Q: What does DFT-HSE06 give for Si-O• near SiO2/Si(001) (model 3) (5.4 Å into the amorphous SiO2 from interface 1) (remark: one site in one model; one charge is only metastable; this method missed its lab check)?
A: The transition level above valence band of Si (0/-1) is -0.10 eV.